DFT results

We ran a learned potential, on slabs that it relaxed and DFT didn't on RbSc4B6O2 (R-3m) and found that its area fraction of the dominant facet family in the Wulff shape (MLIP-relaxed slabs, no DFT relaxation) is 79 %, its equilibrium crystal shape (ECS) elongation from MLFF-relaxed slabs without DFT relaxation is 1 and its sphericity of the equilibrium crystal shape from slabs relaxed with a machine-learning potential rather than DFT is 0.52.